DFT results

Crystal; Space group; System; observed; Theory; Remark; Result
HfMnIrRh(110) surface; F-43m; film thickness 4.4 Å; -; HISS; -; total magnetic moment per atom 1.20 μB/atom
Sc8InS4(101) surface; I4/m; film thickness 3.4 Å; -; r²SCAN; -; surface energy per unit area 1.22 J m-2
MgYAl; P63/mmc; (10-10) surface, 4.4 Å film; -; HSEsol; -; calculated band gap E_g 0.00 eV
Bi4V2O11; P-1; -; -; PBE0; -; "calculated width of the largest electronic gap close to E_F 4.268 eV; calculated energy of the lowest unoccupied state relative to the highest occupied state 4.268 eV"
SrMg2Sn2; P4/nmm; neutral Sn antisite on the Mg site (5-fold site), supercell of 30 atoms; -; r²SCAN; -; density of states within about 0.4 eV of the Fermi energy 0.214 states/eV per atom
KIBr2(11-20) surface; R-3m; film thickness 7.9 Å; -; SevenNet-0 (machine-learned potential); -; surface energy per unit area 0.09 J m-2
Ba3Pt7Ga2(100) surface; C2/m; film thickness 13.8 Å; -; HSE; -; density of states within about 0.2 eV of the Fermi energy 0.288 states/eV per atom
Mg3Y3PtSi2; P-62m; neutral Y antisite on the Mg site, 27-atom cell, chemical potentials of the pure elements; -; OFR2; doubtful: it includes the strain energy of another functional's geometry; formation energy 0.30 eV
MgRuO4; Pnc2; neutral Mg vacancy, 24-atom cell, chemical potentials of the pure elements; -; TM; doubtful: it includes the strain energy of another functional's geometry; formation energy 6.49 eV
Ca3Mg2Au3; P-31m; neutral Ca-on-Au antisite, 48-atom cell; -; r²SCAN; -; "mean outward displacement of first-shell atoms from the defect site 0.153 Å; maximum displacement of a host atom from its unrelaxed position 0.470 Å"
InGaSb2; Pmn21; -; Ga0.5In0.5Sb (alloy, F-43m): band gap = 0.43 eV; r²SCAN; doubtful: the gap is so narrow that the bands may be crossed or inverted; calculated minimum direct band gap 0.076 eV
TaNbC2; R3m; substitutional P on the C site (site 3 of 8), 12.5% P doping; -; MGGAC; -; density of states within about 0.4 eV of the Fermi energy 0.346 states/eV per atom
YScCSe; R3m; neutral Sc antisite on the Y site, supercell of 64 atoms; -; DD-r²SCANH; -; "calculated width of the largest electronic gap close to E_F 0.810 eV; calculated energy of the lowest unoccupied state relative to the highest occupied state 0.810 eV"
WCo2Ni; P4/mmm; neutral Co-on-W antisite, 32-atom cell, from the pure elements; -; r²SCAN; doubtful; formation energy -0.68 eV
Lu5Sc3C6; P1; -; -; r²SCAN+SOC; doubtful: it includes the strain energy of another functional's geometry; enthalpy of formation -0.61 eV atom⁻¹
Ir5InGa4(101) surface; P4/mmm; film thickness 11.8 Å; -; r²SCAN; -; vacuum work function 4.28 eV
Pb2CdSnSe4; R3m; (11-20) surface, 8.4 Å film; -; PET-OMAD-S (machine-learned potential); -; surface energy per unit area 0.29 J m-2
InBi(100) surface; P4/nmm; film thickness 12.2 Å; -; GGA-PBEsol; -; surface energy per unit area 0.50 J m-2
Hf8C4N3; C2/m; neutral Hf vacancy (next to 2 C and 3 N), 30-atom cell; -; v2-sregTM; -; density of states within about 0.4 eV of the Fermi energy 0.222 states/eV per atom
Sc5SbSe5(100) surface; C2/m; film thickness 11.5 Å; -; r²SCAN+SOC; doubtful: it includes the strain energy of another functional's geometry; surface energy per unit area 1.31 J m-2
CdIn4Sb4S; R3m; -; -; SG4; doubtful: it includes the strain energy of another functional's geometry; enthalpy of formation -0.08 eV atom⁻¹
Hf3Cu4Si2(10-10) surface; P-62m; film thickness 10.8 Å; -; r²SCAN+SOC; -; vacuum work function 3.51 eV
WPt4(110) surface; I4/m; film thickness 13.2 Å; -; HSE; doubtful: it includes the strain energy of another functional's geometry; surface energy per unit area 2.40 J m-2
AuInSn; C2/m; -; -; HSE; -; volume 24.8 A^3/atom
Ir2Si(001) surface; Pnma; film thickness 7.6 Å; -; DFT-LDA; -; calculated band gap E_g 0.00 eV
CaMnFeGe2; I-4m2; -; -; r²SCAN+SOC; -; total magnetic moment per atom 0.81 μB/atom
MnCoPt2Ni2(110) surface; P2/m; film thickness 13.7 Å; -; HSE; -; "density of states within about 0.2 eV of the Fermi energy 0.224 states/eV per atom; spin polarization P close to the Fermi level -14.19 %; highest spin magnetic moment among all atomic sites 4.266 μB"
Rh2Pt; I4/mmm; neutral Rh vacancy, Pt-rich case, periodic cell with 27 atoms; -; GGA-PBEsol; -; formation energy 1.68 eV
In2AlTe4(101) surface; I-42m; film thickness 17.0 Å; -; GGA-PBEsol; -; "average nearest-neighbour interatomic distance 2.680 Å; extent of the slab's atomic coordinates along the surface normal 15.18 Å; smallest interatomic separation 2.548 Å"
SrZn2InGa; I4mm; -; -; r²SCAN; -; density of states within about 0.2 eV of the Fermi energy 0.320 states/eV per atom
Cd2SeTe; Pmn21; -; -; r²SCAN; -; "lattice parameter a 4.497 Å; cell length b 8.994 Å; cell parameter along the c axis 6.316 Å; theoretical density 5.608 g/cm³; average nearest-neighbour interatomic distance 2.703 Å; smallest interatomic separation 2.660 Å"
Sr6IrRh; Amm2; neutral Sr vacancy (site 1 of 4), 24-atom cell, chemical potentials of the pure elements; -; GGA-PBEsol; -; formation energy 1.91 eV